Calculated properties

Q: What does PBE0@PBE give for PbSnO2 [No. 160]?
A: The computed Eg^dir is 2.579 eV.

Q: What does PBE+D3(BJ) give for NbW2MoSe8 [No. 25] (-1.5% (010) biaxial strain) (remark: doubtful: the average over energy may be far from the value at the Fermi level itself, and can even change the other way)?
A: The D(E) averaged from about 0.4 eV below to about 0.4 eV above EF is 0.278 states/eV per atom.